Calculated properties

When CaCoP2O7 (space group P21/c, #14) is calculated with r2SCAN+U, the unsigned quadrupole coupling constant (QCC) of Co is 80.0 MHz and the highest-frequency Co NQR line is 15.7 MHz.
When FeZn3 (space group Pm-3m, #221) is calculated with r2SCAN, the Vzz at the Fe nucleus is 0.00 ×10²¹ V/m², the Vzz at the Zn nucleus is 4.04 ×10²¹ V/m², the asymmetry parameter of the electric field gradient at Zn is 0.00, the unsigned quadrupole coupling constant (QCC) of Zn is 11.9 MHz and the highest-frequency Zn NQR line is 3.58 MHz.
We ran r2SCAN+U+rVV10 on RbZnTiCl6 (space group C2, #5) and found that its distance between the nearest titanium and chlorine atoms is 2.42 Å, its distance between the nearest zinc and chlorine atoms is 2.43 Å and its distance between the nearest rubidium and chlorine atoms is 3.23 Å.
We ran r2SCAN on MgRuIr2Ga4 (space group R-3m) and found that its volume per atom is 14 Å³/atom.
When K2HfSe3 (space group Cmcm, #63) is calculated with r2SCAN, the r²SCAN energy gap without spin-orbit interaction is 1.71 eV.
When Ag2MnCl4 (space group I-42m, #121) is calculated with r2SCAN+U+rVV10 shifted to the HSE06 gap, the ordinary index no at 589 nm (E ⊥ c) is 1.83 and the n (E ∥ c, λ = 589 nm) is 1.89.
We ran HSE06 on ordered Cs1.5K0.5MnCl4 (space group P-3m1, #164) and found that its calculated bandgap is 5.4 eV.
When CsLiPbS2 (space group C2/m) is calculated with r2SCAN+rVV10, the 5p-projected electron count per Cs site in the occupied bands is 5.9, the occupied Cs 5p band center relative to the valence band maximum is -8.26 eV, the 6s-projected electron count per Pb site in the occupied bands is 1.8, the occupied Pb 6s band center relative to the valence band maximum is -6.95 eV, the 6p-projected electron count per Pb site in the occupied bands is 1.8 and the 3p-projected electron count per S site in the occupied bands is 5.0.
When ScMgAu2Zn2 (space group P-3m1, #164) is calculated with r2SCAN (remark: metallic, and in good metals electrons carry most of the heat), the B/G is 2.58, the longitudinal sound velocity is 3.93 km s⁻¹, the S-wave velocity VS is 1.99 km s⁻¹, the vm is 2.23 km s⁻¹, the Debye temperature TD is 255 K and the theoretical minimum κL is 0.65 W/m·K.
We ran r2SCAN on Cs2EuF5 (space group C2/m, #12) and found that its distance between the nearest europium and fluorine atoms is 2.19 Å and its distance between the nearest cesium and fluorine atoms is 2.95 Å.
We ran r2SCAN on Sr3AuAl3Si2 (space group P-62m) and found that its unscreened Drude ħω_p is 1.91 eV, its lowest plasmon frequency is 13.19 eV, its αs (opaque sample) is 45 %, its daylight transmission at 10 nm thickness is 17 %, its width of the hyperbolic frequency range is 0.00 eV and its avg. Im ε_inter for λ from 800 to 2500 nm is 21.
When Mg6CuIn2 (space group P-62m, #189) is calculated with r2SCAN, the real permittivity ε′ at 633 nm is -28 and the optical dielectric constant (imaginary part, 633 nm) is 25.